First-principles data

Crystal  Symmetry  System  Functional  Remark  Result
adsorbate-free (100) surface of Si₀.₅Ge₀.₅ with p(2×2)-ordered tilted dimers  -  C atom (in C5MoO5; bonded to O and Mo; one of 5 alike) of reacted Mo(CO)6 (split into C5MoO5 (on Ge and Si) and CO (on Si)), coverage 0.82 per nm²  r2SCAN on r2SCAN+rVV10 geometries  one random arrangement of the alloy; other products may be lower  Bader charge of C (ground state) 0.90 e; range of the initial-state C 1s shifts over the like atoms (highest less lowest) 0.16 eV
amorphous HfO₂ surface with OH at an areal density of 6.7 nm⁻²  -  C atom (in a molecule with no bond to the surface; bonded to 3 C and Ru; one of 2 alike) of intact adsorbed Ru(EtCp)2, coverage 0.84 per nm²  r2SCAN on r2SCAN+rVV10 geometries  one small patch, and a learned potential made the glass  Bader charge of C (ground state) -0.05 e; Bader charge of C (with the core hole, counting its charge) -1.19 e; adsorbate's gain of Bader electrons with the core hole (which overstates the charge transfer) 0.07
4H-SiC  P63mc  interstitial Pt, 4H polytype, charge +2  DFT (r2SCAN)  -  Bader charge of C (one atom 1.8 Å from the defect's centre) -1.39 e; Bader charge of C (mean over 2 atoms 2.1 Å from the defect's centre) -2.45 e; Bader charge of Si (mean over 2 atoms 2.2 Å from the defect's centre) 2.62 e; Bader charge of Si (one atom 2.5 Å from the defect's centre, the lower in value of 2 sorts there) 2.69 e; Bader charge of Si (one atom 2.5 Å from the defect's centre, the higher in value of 2 sorts there) 2.75 e; Bader charge of Si (mean over 2 atoms 2.8 Å from the defect's centre) 2.72 e
a-Al₂O₃ with F coverage of 7.2 nm⁻²  -  C atom (bonded to 3 H and N; one of 4 alike) of intact adsorbed SiMe2(NMe2)2, coverage 0.90 per nm²  r2SCAN on r2SCAN+rVV10 geometries  one small patch, and a learned potential made the glass; the surface is metastable, as it has a lower form  Bader charge of C (ground state) 0.28 e; Bader charge of C (with the core hole, counting its charge) -0.80 e; adsorbate's gain of Bader electrons with the core hole (which overstates the charge transfer) 0.08; range of the initial-state C 1s shifts over the like atoms (highest less lowest) 0.40 eV
one additional C atom incorporated in an amorphous W₂C matrix  -  in one cell, at the highest saddle of the easiest endless path, with nearby atoms C 1.90, C 1.91, W 2.04, W 2.07, W 2.16, W 2.21, W 2.48 Å away  DFT (r2SCAN)  a learned potential made the glass  Bader charge of C -1.07 e; rough partial volume of C 5.5 Å³; largest displacement of a host atom (one of W) 0.27 Å
clean β-Si₃N₄(0001) slab  -  C atom (bonded to O and Co, and to N of the surface; one of 2 alike) of intact adsorbed CoCp(CO)2, coverage 0.67 per nm²  r2SCAN on r2SCAN+rVV10 geometries  the surface is metastable, as it has a lower form  Bader charge of C (ground state) 1.05 e
α-cristobalite SiO₂(101) with 4.9 Q³ silanols/nm²  -  C atom (in C5H14OSbSeSi; bonded to 2 H, O and C) of the adsorbed product of the step O-Sb(OEt)2* + Se(SiMe3)2 → O-Sb(OEt)(Se(SiMe3))* + SiMe3(OEt) (earlier: Sb(OEt)3 binds at O-H and loses OEt as EtOH), coverage 0.61 per nm²  r2SCAN on r2SCAN+rVV10 geometries  the product may have lower forms  Bader charge of C (ground state) 0.48 e
hydroxylated wurtzite ZnO(0001) surface with 5.6 OH per nm² in bridge sites  -  C atom (bonded to 3 H and N; C-N 1.45 Å; one of 4 alike) of intact adsorbed HfCp(NMe2)3, coverage 0.92 per nm²  r2SCAN on r2SCAN+rVV10 geometries  the slab has an unscreened polarization field; partly dissociated, with a bond stretched by over 18%; a bond of the surface opens  Bader charge of C (ground state) 0.39 e; Bader charge of C (with the core hole, counting its charge) -0.75 e; adsorbate's gain of Bader electrons with the core hole (which overstates the charge transfer) 0.17; range of the initial-state C 1s shifts over the like atoms (highest less lowest) 0.40 eV
adsorbate-free Y₂O₃(111) in the bixbyite structure  -  C atom (in C5HF6O2; bonded to H and 2 C) of reacted hexafluoroacetylacetone (enol) (split into C5HF6O2 (on Y) and H (on O)), coverage 0.52 per nm²  r2SCAN on r2SCAN+rVV10 geometries  other products may be lower  Bader charge of C (ground state) 0.04 e
NiSi(010) (clean surface, Pnma indexing, b = shortest axis)  -  C atom (bonded to H, 2 C and Co, and to Ni of the surface) of intact adsorbed CoCp2, coverage 0.89 per nm²  r2SCAN on r2SCAN+rVV10 geometries  the thin slab distorts; the surface is metastable, as it has a lower form; partly dissociated, with a bond stretched by over 18%; a bond of the surface opens  Bader charge of C (ground state) -0.26 e; Bader charge of C (with the core hole, counting its charge) -1.20 e; adsorbate's gain of Bader electrons with the core hole (which overstates the charge transfer) 0.81
structurally distorted (100)-oriented cubic TaN with a bare surface  -  C atom (bonded to N and 2 C; one of 2 alike) of intact adsorbed benzotriazole, coverage 0.65 per nm²  r2SCAN on r2SCAN+rVV10 geometries  the thin slab distorts; the surface is metastable, as it has a lower form  Bader charge of C (ground state) 0.40 e; Bader charge of C (with the core hole, counting its charge) -0.87 e; adsorbate's gain of Bader electrons with the core hole (which overstates the charge transfer) 0.70; range of the initial-state C 1s shifts over the like atoms (highest less lowest) 0.05 eV
adsorbate-free Co(0001)  -  C atom (bonded to 2 H and 2 C; one of 2 alike) of intact adsorbed BuSH, coverage 1.19 per nm²  r2SCAN on r2SCAN+rVV10 geometries  at best metastable, as a reacted form is lower; the hole is probably overscreened in this small cell  Bader charge of C (with the core hole, counting its charge) -1.08 e; adsorbate's gain of Bader electrons with the core hole (which overstates the charge transfer) 0.42
NH/TiN(111) (1 ML, bulk-continuation N sites)  -  C atom (in CH3O3S, which has no bond to the surface; bonded to 3 H and S) of reacted MeSO3H (split into CH3O3S (with no bond to the surface) and H (on N)), coverage 1.08 per nm²  r2SCAN on r2SCAN+rVV10 geometries  an idealized termination; other products may be lower; the hole is probably overscreened in this small cell; a charge-transfer final state, so the main line may lie higher  Bader charge of C (with the core hole, counting its charge) -1.27 e; adsorbate's gain of Bader electrons with the core hole (which overstates the charge transfer) 0.48
bare Cu(100)  -  C atom (in C2H6Al; bonded to 3 H and Al, and to Cu of the surface) of the adsorbed product of the step AlMe3 → AlMe2* + Me*, coverage 0.99 per nm²  r2SCAN on r2SCAN+rVV10 geometries  the product may have lower forms  Bader charge of C (ground state) -0.67 e; Bader charge of C (with the core hole, counting its charge) -1.34 e; adsorbate's gain of Bader electrons with the core hole (which overstates the charge transfer) 0.58
adsorbate-free Mo(110)  -  C atom (bonded to H and 2 C, and to 3 Mo of the surface) of intact adsorbed Pt(MeCp)Me3, coverage 0.89 per nm²  r2SCAN on r2SCAN+rVV10 geometries  partly dissociated, with a bond stretched by over 18%  Bader charge of C (ground state) -0.37 e
(2×2)-O_hcp/Ru(0001) at θ_O = 0.25  -  C atom (bonded to 2 H, C and Si) of intact adsorbed (3-aminopropyl)triethoxysilane, coverage 0.57 per nm²  r2SCAN on r2SCAN+rVV10 geometries  -  Bader charge of C (ground state) -0.72 e; Bader charge of C (with the core hole, counting its charge) -1.40 e; adsorbate's gain of Bader electrons with the core hole (which overstates the charge transfer) 0.33
hydroxyl-covered anatase TiO₂(001) with a terminal OH density of 4.7 × 10¹⁴ cm⁻²  -  C atom (in C12H21O2Ti; bonded to 3 H and O; one of 2 alike) of the adsorbed product of the step O-H* + Ti(C5Me5)(OMe)3 → O-Ti(C5Me5)(OMe)2* + MeOH, coverage 0.78 per nm²  r2SCAN on r2SCAN+rVV10 geometries  the real surface's full reconstruction is left out; the product may have lower forms  Bader charge of C (ground state) 0.53 e; Bader charge of C (with the core hole, counting its charge) -0.54 e; adsorbate's gain of Bader electrons with the core hole (which overstates the charge transfer) 0.11; range of the initial-state C 1s shifts over the like atoms (highest less lowest) 0.17 eV
clean (101̄0) surface of AlN  -  C atom (bonded to H, 2 C and Ru; one of 7 alike) of intact adsorbed Ru(EtCp)2, coverage 0.59 per nm²  r2SCAN on r2SCAN+rVV10 geometries  partly dissociated, with a bond stretched by over 18%  Bader charge of C (ground state) -0.15 e; Bader charge of C (with the core hole, counting its charge) -1.23 e; adsorbate's gain of Bader electrons with the core hole (which overstates the charge transfer) 0.24; range of the initial-state C 1s shifts over the like atoms (highest less lowest) 0.69 eV